{"compound": "(0001)-oriented β-Si₃N₄ with 6.0 NH₂ and 6.0 NH surface species per nm²", "system": "band of the Si-N stretch of NH2 bonded to Si (2 modes per cell) at the reacting site after the step N-H* + SiPh(OMe)3 → N-SiPh(OMe)2* + MeOH, 1.5 nm² supercell", "method": "r2SCAN+rVV10", "remark": "not checked against measurements; the product may have lower forms", "integrated IR absorption intensity per cell, polarised along the surface normal [km/mol]": 26}
{"compound": "α-cristobalite SiO₂(101) surface with 4.9 single silanol groups per nm²", "system": "band of the torsion of OH bonded to Si (the higher in wavenumber of 2 such; one mode per cell) at the reacting site after the step Hf-O-H* + GaMe3 → Hf-O-GaMe2* + CH4 (earlier: HfCl4 binds at O-H and loses Cl as HCl, then H2O replaces the grafted group's Cl with OH, releasing HCl (three times)), 1.6 nm² supercell", "method": "rev-vdW-DF2", "remark": "not checked against measurements; the product may have lower forms", "integrated IR absorption intensity per cell, polarised along the surface normal [km/mol]": 5.4}
{"compound": "bare Ru(0001) surface", "system": "band of the antisymmetric Ru-N stretch of NH bonded to three Ru (2 modes per cell) at the reacting site after the step NH2* → NH* + H* (earlier: NH2 is adsorbed alone), 1.0 nm² supercell", "method": "PBEsol", "remark": "not checked against measurements; the product may have lower forms", "integrated IR absorption intensity per cell, polarised along the surface normal [km/mol]": 0.0}
{"compound": "pristine Ge(100) in the p(2×2) asymmetric-dimer structure", "system": "band of the antisymmetric C-H stretch of CH3 bonded to N (the higher in wavenumber of 2 such; 11 modes per cell) at the reacting site after the step Hf(NMe2)4 → Hf(NMe2)3* + NMe2*, 1.3 nm² supercell", "method": "r2SCAN+rVV10", "remark": "not checked against measurements; the product may have lower forms", "integrated IR absorption intensity per cell, polarised along the surface normal [km/mol]": 31}
{"compound": "H/Si(111) (H-capped everywhere but the reacting site)", "system": "band of the rock of GeH3 bonded to Si (mixed with the motion of the slab's own bonds; 4 modes per cell) at the reacting site after the step Ge2H6(g) → GeH3* + GeH3* (at two neighbouring top atoms (bare Si and bare Si)), 1.2 nm² supercell", "method": "PBEsol", "remark": "not checked against measurements; the product may have lower forms; less sure, as it couples to atoms that were held", "integrated IR absorption intensity per cell, polarised along the surface normal [km/mol]": 0.0}
{"compound": "amorphous InGaZnO4 with 6.9 OH per nm²", "system": "band of the O-H stretch of hydrogen-bonded OH bonded to Ga and In (one mode per cell) at the reacting site before the step O-H* + O-SiH2(NHtBu)* → (O)2SiH2* + tBuNH2 (earlier: SiH2(NHtBu)2 binds at O-H and loses NHtBu as tBuNH2), 1.2 nm² cell", "method": "rev-vdW-DF2", "remark": "not checked against measurements; one small patch, and a learned potential made the glass", "integrated IR absorption intensity per cell, polarised along the surface normal [km/mol]": 170}
{"compound": "bare Mo(110) surface", "system": "band of the up-and-down vibration of H bonded to three Mo (mixed with the in-plane vibration of H bonded to three Mo; one mode per cell) at the reacting site after the step H2O → OH* + H* (H2O dissociates at a bond to H), 1.1 nm² supercell", "method": "rev-vdW-DF2", "remark": "not checked against measurements; the product may have lower forms", "integrated IR absorption intensity per cell, polarised along the surface normal [km/mol]": 1.1}
{"compound": "hydroxylated m-HfO₂(1̄11) surface (OH coverage: 2.3 nm⁻² terminal, 2.3 nm⁻² bridging)", "system": "band of the Hf-O stretch of OH bonded to two Hf (mixed with the bend of OH bonded to two Hf; one mode per cell) at the reacting site after the step (O)2HfCl2* + H2O → (O)2HfCl(OH)* + HCl (earlier: HfCl4 binds at O-H and loses Cl as HCl, then the grafted group loses Cl as HCl to another O-H), 1.3 nm² supercell", "method": "PBEsol", "remark": "not checked against measurements; the product may have lower forms", "integrated IR absorption intensity per cell, polarised along the surface normal [km/mol]": 13}